Simulation summary

DFT (r2SCAN) gives the Ta_Hf–Si_Hf complex in HfO2 (space group Pca2_1) (ground-state structure at each charge state q) (remark: the supercell may bias an open shell's anisotropy; not checked against measurements) a lowest principal value of the elastic dipole tensor for q = -2, E_F = E_VBM (positive = expansive) of 1.6 eV, a P_2 (principal elastic dipole components ordered P_1 ≤ P_2 ≤ P_3, positive = expansive), q = -2, E_F = E_VBM of 7.9 eV and a P_max(q = -2, E_F = E_VBM), largest eigenvalue of the elastic dipole tensor (positive = expansion) of 14.3 eV.

DD-r²SCAN predicts that the Y_Al–Mg_Al complex in α-Al2O3 (ground-state structure at each charge state q) (remark: the supercell may bias an open shell's anisotropy; not checked against measurements) has a lowest eigenvalue of the elastic dipole tensor in charge state 0 (positive for lattice expansion) of 22.0 eV, a middle principal value of the elastic dipole tensor P_ij at q = 0 (positive = expands the crystal) of 30.7 eV and a largest principal value of the elastic dipole tensor in charge state 0 (positive for lattice expansion) of 36.3 eV.

DD-r²SCAN predicts that Si on C's site next to Si on C's site in 4H-SiC (space group P63mc) (in its lowest form at each charge) (remark: not checked against measurements) has a lowest principal value of the elastic dipole tensor for q = +2, E_F = E_VBM (positive = expansive) of 16.8 eV, a P_2 (principal elastic dipole components ordered P_1 ≤ P_2 ≤ P_3, positive = expansive), q = +2, E_F = E_VBM of 46.9 eV and a P_max(q = +2, E_F = E_VBM), largest eigenvalue of the elastic dipole tensor (positive = expansion) of 53.9 eV.

DD-r²SCAN predicts that N on O's site next to Ta on Zr's site in monoclinic ZrO2 (space group P21/c) (in its lowest form at each charge) (remark: not checked against measurements) has a lowest eigenvalue of the elastic dipole tensor in charge state 0 (positive for lattice expansion) of -6.3 eV, a middle principal value of the elastic dipole tensor P_ij at q = 0 (positive = expands the crystal) of -3.6 eV and a largest principal value of the elastic dipole tensor in charge state 0 (positive for lattice expansion) of -2.1 eV.

DFT (r2SCAN) predicts that the Ni_i–Se_Si complex in Si-I (ground-state structure at each charge state q) has a lowest principal value of the elastic dipole tensor for q = +2, E_F = E_VBM (positive = expansive) of 5.1 eV, a P_2 (principal elastic dipole components ordered P_1 ≤ P_2 ≤ P_3, positive = expansive), q = +2, E_F = E_VBM of 5.8 eV and a P_max(q = +2, E_F = E_VBM), largest eigenvalue of the elastic dipole tensor (positive = expansion) of 9.0 eV.

DFT (r2SCAN) predicts that the S_As–Ga_As complex in zinc-blende GaAs (space group F-43m) (ground-state structure at each charge state q) has a lowest eigenvalue of the elastic dipole tensor in charge state 0 (positive for lattice expansion) of -3.4 eV, a middle principal value of the elastic dipole tensor P_ij at q = 0 (positive = expands the crystal) of 2.3 eV and a largest principal value of the elastic dipole tensor in charge state 0 (positive for lattice expansion) of 2.9 eV.

hybrid DFT (HSE06) predicts that the H_i–Sc_Hf complex in ordered Hf0.5Zr0.5O2 (space group Pc) (chemically ordered alloy, most stable configuration at every charge state) (remark: not checked against measurements) has a lowest principal value of the elastic dipole tensor for q = -2, E_F = E_VBM (positive = expansive) of -2.4 eV, a P_2 (principal elastic dipole components ordered P_1 ≤ P_2 ≤ P_3, positive = expansive), q = -2, E_F = E_VBM of 7.8 eV and a P_max(q = -2, E_F = E_VBM), largest eigenvalue of the elastic dipole tensor (positive = expansion) of 12.1 eV.

DFT (r2SCAN) predicts that interstitial Ag in cubic Y2O3 (space group Ia-3) (in the lowest form on its migration path) (remark: a rival form or path lies close; not checked against measurements) has a lowest principal value of the elastic dipole tensor for q = +1, E_F = E_VBM (positive = expansive) of 8.4 eV, a P_2 (principal elastic dipole components ordered P_1 ≤ P_2 ≤ P_3, positive = expansive), q = +1, E_F = E_VBM of 12.6 eV and a P_max(q = +1, E_F = E_VBM), largest eigenvalue of the elastic dipole tensor (positive = expansion) of 12.6 eV.

HSEsol predicts that the Mg_Al–Hf_Al complex in wurtzite AlN (space group P6_3mc) (ground-state structure at each charge state q) (remark: not checked against measurements) has a lowest eigenvalue of the elastic dipole tensor in charge state 0 (positive for lattice expansion) of 9.7 eV, a middle principal value of the elastic dipole tensor P_ij at q = 0 (positive = expands the crystal) of 19.0 eV and a largest principal value of the elastic dipole tensor in charge state 0 (positive for lattice expansion) of 20.3 eV.

DD-r²SCAN gives Be on Ga's site next to Si on Ga's site in wurtzite GaN (space group P63mc) (in its lowest form at each charge) (remark: not checked against measurements) a lowest eigenvalue of the elastic dipole tensor in charge state 0 (positive for lattice expansion) of -16.4 eV, a middle principal value of the elastic dipole tensor P_ij at q = 0 (positive = expands the crystal) of -16.0 eV and a largest principal value of the elastic dipole tensor in charge state 0 (positive for lattice expansion) of -14.3 eV.